compound	symmetry	method	V/N [Å^3/atom]
Al₂BiPbO₅F	#83	DFT-r2SCAN	13.3
CsFeTe2	I4/mcm	r2SCAN+rVV10	35.4